Calculated properties

compound	space group	functional	bulk modulus [GPa]
NiZn3	P63/mmc	DFT-r2SCAN	134
WReAlSi	P4/nmm	DFT-r2SCAN	247
PdPt5	C2/m	DFT-r2SCAN	248
NiPdGe	P-62m	DFT-r2SCAN	180
MgAlHf2N4	P4/mmm	DFT-r2SCAN	245
Cs2ThO3	C2/m	r2SCAN+rVV10	65
Ru3RhSi4	Im-3m	DFT-r2SCAN	269
PmAlO3	R-3c	DFT-r2SCAN	209
Na6LiAl3Ge2O12	P2/m	DFT-r2SCAN	135
K2CN2	C2/m	DFT-r2SCAN	34
Zr12Si8SeS3	P21/m	DFT-r2SCAN	135
V2Ru3Ir3	P-6m2	DFT-r2SCAN	325
half-Heusler ScNiSb	-	DFT-r2SCAN	113
Lu3RhS6	Fdd2	r2SCAN+rVV10	61
delafossite AgAlO2	R-3m	DFT-r2SCAN	176
Ca5Au2Pb4	Pbam	DFT-r2SCAN	44
GaAl4Se4S4	F-43m	r2SCAN+rVV10	62
Ca3La2Ni7	P-3m1	r2SCAN+rVV10	78
InGa2AlO6	Pna21	DFT-r2SCAN	186
Ca2Fe2O5	Pbam	r2SCAN+U	129
Ba5W4O15	P63/mmc	r2SCAN+rVV10	128
Zr36Cd18N19	P3m1	DFT-PBEsol	132
Cu3Zr2N2S3	R3m	DFT-r2SCAN	120
KNa3Li2Sb2	R-3m	r2SCAN+rVV10	25
Sc2BrF5	P4/mmm	DFT-r2SCAN	81
Co2Ni8Pt5	C2/m	DFT-r2SCAN	208
Nb3S2	I4/mmm	r2SCAN+D4	76
Nb3Co2NiSi3	Pnma	DFT-r2SCAN	226
KNaIn2F6	Pc	r2SCAN+rVV10	47
Sc2Zr2C3	C2/m	DFT-r2SCAN	146
Sc6Ge2VS6	Fm-3m	DFT-r2SCAN	87
Ti11Mo5N15	P4mm	DFT-PBEsol	314